crystal & space group & system & theory & remark & result \\
\hline
tetragonal AuLaSb2 & P4/nmm, no. 129 & - & r2SCAN+rVV10 & - & B_0 74 GPa \\
tetragonal HoPt2Si2 & P4/nmm, no. 129 & neutral Ho vacancy & DFT (r2SCAN) & 4f moments left out & change in net magnetic moment per vacancy 0.00 Bohr magnetons \\
monoclinic AsGa3SeTe2 & Cm, no. 8 & neutral Se vacancy & r2SCAN+rVV10 & - & change in net magnetic moment per vacancy 0.20 Bohr magnetons \\
triclinic Cd8Hg3RuSe12 & P1, no. 1 & - & r2SCAN+rVV10 & - & heat of formation -0.5 eV per atom \\
tetragonal Mg24Ni4O32SrZn3 & I4/mmm, no. 139 & - & r2SCAN+U & - & theoretical band gap in the presence of spin-orbit coupling 3.49 eV \\
tetragonal Al4OsSi2Tb2 & I4/mmm, no. 139 & (001) face & DFT (r2SCAN) & - & E_ads of OH (r2SCAN) -1.27 eV; DFT-r2SCAN adsorption energy of atomic chlorine -2.05 eV; r²SCAN adsorption energy difference ΔE_Cl − ΔE_OH -0.78 eV \\
orthorhombic Hf2MgN3 & Pnma, no. 62 & - & DFT (r2SCAN) & - & B_0 243 GPa \\
scheelite-type BaMoO4 & I41/a & (001) surface & band alignment in G0W0 (on r2SCAN's bands) & - & quasiparticle ionisation energy (IE) from G_0W_0 8.46 eV; G0W0 electron affinity 1.88 eV; CBM energy above the H⁺/H₂ redox level at pH 7 (G₀W₀) 2.15 eV; OER overpotential χ(O₂) supplied by the G₀W₀ valence band edge at pH 7 3.21 eV; min(HER margin, OER margin) at pH = 7 (G0W0, lowest-energy facet) 2.15 eV \\
tetragonal IrNi4 & I4/m, no. 87 & (121) face & DFT (r2SCAN) & - & surface formation energy 2.1 J m-2 \\
MgZn2Se3 & Cc & - & DD-r2SCANH with spin-orbit coupling & - & difference between the lowest direct and fundamental band gaps (E_dir − E_g) in DD-r2SCANH 0.00 eV \\
AgMg2GaS4 & I-42m & - & the study of doping limits (r2SCAN, against HSE06's band edges) & - & n-type doping limit below the CBM 0.84 eV; p-type pinning level E_pin − E_VBM 0.83 eV; larger of the n-type and p-type doping limits 0.84 eV \\
orthorhombic Na4Se4Si & Pnma, no. 62 & - & DFT (r2SCAN) & - & net magnetization 0.0 Bohr magnetons per atom \\
orthorhombic K2PtTe2 & Immm, no. 71 & - & hybrid DFT (HSE06) & - & theoretical minimum direct energy gap 2.17 eV; theoretical band gap in the presence of spin-orbit coupling 1.41 eV \\
tetragonal CoFe4Si & P4/mmm, no. 123 & - & DFT (r2SCAN) & - & theoretical energy band gap 0.0 eV \\
K2Ti4O9 & C2/m & - & HSE06 (on a learned potential's structures, which DFT didn't relax again where its forces were small, with any size correction from that potential's own relaxations, and in HSE06's lattice) & - & E_m(V_O) along the lowest-barrier path (HSE06) 0.76 eV \\
GeMoO2 & R-3m & - & vdW-DF-cx & - & net magnetization 0.0 Bohr magnetons per atom \\
monoclinic Hf3O8Sn & P2, no. 3 & - & DFT (r2SCAN) & - & mean atomic volume 12 Å3/atom \\
orthorhombic Al3La2Pd4 & Cmce, no. 64 & (041) face & DFT (r2SCAN) & - & surface formation energy 1.2 J m-2 \\
Cs2Mo3O10 & C2/c & - & G0W0 from r2SCAN, before the exciton & - & theoretical G₀W₀ quasiparticle gap (excitonic effects neglected) 5.94 eV \\
tetragonal Au5GaMg & P4/mmm, no. 123 & - & DFT (r2SCAN) & - & mean atomic volume 18 Å3/atom \\
hexagonal O2RbSc & P63/mmc, no. 194 & (10-12) face & DFT (r2SCAN) & - & surface formation energy 0.7 J m-2 \\
olivine FeLiO4P & - & - & hybrid DFT (HSE06) & - & theoretical minimum direct energy gap 4.15 eV \\
trigonal Ba3O9Sm2W & P-3m1, no. 164 & - & DD-r2SCANH & 4f levels left out & theoretical energy band gap 4.7 eV \\
ilmenite-type CuO3V & R-3, no. 148 & - & DFT (r2SCAN) & - & electronic contribution to the dielectric constant from r2SCAN 18.10 \\
orthorhombic Ga20InLa11O48 & F222, no. 22 & (011) face & DFT (r2SCAN) & - & surface formation energy 1.2 J m-2 \\
rhombohedral HfMgO3 & R3c, no. 161 & - & DFT (r2SCAN) & - & electronic contribution to the dielectric constant from r2SCAN 3.84 \\
α-CsReO4 & I41/amd & - & DD-r2SCANH with spin-orbit coupling & - & theoretical energy band gap 8.2 eV \\
tetragonal CuLaSb2 & P4/nmm, no. 129 & (103) face & DFT (r2SCAN) & - & surface formation energy 0.8 J m-2 \\
orthorhombic Fe3Ni3Pt2 & Pmmm, no. 47 & - & DFT (r2SCAN) & - & theoretical energy band gap 0.0 eV \\
monoclinic Ni6SiZr2 & C2/m, no. 12 & - & DFT (r2SCAN) & - & mass density 8.15 g cm⁻³; E_compound − E_competing phases 19 meV atom⁻¹; cohesive energy of the solid 5.46 eV per atom; D(E_F) 0.68 per eV per atom \\
cubic NTa3Zn2 & P4132, no. 213 & - & hybrid DFT (HSE06) & - & theoretical energy band gap 0.0 eV \\
La15Ni20HP20O10 & I4 & no spin & DFT (r2SCAN) & - & mean atomic volume 16 Å3/atom \\